Computed values

tetragonal P42/nmc ZrO₂ co-doped with V on 6.25% of cation sites and N on 3.12% of anion sites, relaxed lattice parameters and positions (zero stress), one Zr₃₀V₂O₆₂N₂ SQS, no configurational averaging / r²SCAN+rVV10 / mean Born effective charge on V atoms 4.95 e / mean Born effective charge on Zr atoms 5.49 e / mean Born effective charge on O atoms -2.73 e / mean Born effective charge on N atoms -2.72 e
ZrO₂ (polar orthorhombic, No. 29) doped with V on 3.12% of cation sites and N on 1.56% of anion sites, relaxed lattice parameters and positions (zero stress), one Zr₃₁VO₆₃N SQS, no configurational averaging / r²SCAN+rVV10 / mean Born effective charge on V atoms 4.75 e / mean Born effective charge on Zr atoms 5.39 e / mean Born effective charge on O atoms -2.69 e / mean Born effective charge on N atoms -2.31 e